| formula | symmetry | case | functional | remark | result |
|---|---|---|---|---|---|
| hexagonal Ti6Bi2P | P-62m, no. 189 | (10-10)-oriented surface, 12.5 Å thin film | PBEsol+DMFT | - | calculated E_gap 0.00 eV |
| monoclinic Y2ZrO5 | C2/c, no. 15 | O-site N (N(O)) (site 3 of 3), sublattice concentration 1/20 | r2SCAN meta-GGA | - | net magnetic moment of the simulation cell (spin only) 1 μB; max. atomic spin moment ms 0.725 μB |
| monoclinic YZr2Zn9 | C2/m, no. 12 | Zr-site Hf (Hf(Zr)), sublattice concentration 1/6 | DFT (PBEsol) | - | density of states within about 0.4 eV of the Fermi energy 0.665 states/eV per atom |
| trigonal FeCo3Pd2 | P-3m1, no. 164 | - | r2SCAN meta-GGA | - | bulk elastic modulus 187 GPa |
| orthorhombic AuSnBi2 | Pmmn, no. 59 | (100)-oriented surface, 5.9 Å thin film | PBEsol+D3(BJ) | doubtful: it includes the strain energy of another functional's geometry | specific surface energy 0.84 J m⁻² |
| orthorhombic RuIrCo3 | Imm2, no. 44 | - | r2SCAN meta-GGA | - | magnetic moment 1.17 Bohr magnetons per atom |
| monoclinic SnHfNb2S8 | P2/m, no. 10 | neutral Sn-on-Nb antisite defect (Sn(Nb)) (site 1 of 2), pure-element reservoirs, 24-atom supercell | r2SCAN+D3(BJ) | - | E_form 2.01 eV |
| trigonal HfTaS2Se2 | P3m1, no. 156 | neutral S-on-Se antisite defect (S(Se)) (next to 3 Hf), 24-site supercell | r2SCAN+D3(BJ) | - | average outward displacement of the defect's nearest neighbors -0.019 Å; displacement d_max of the most displaced host atom 0.020 Å |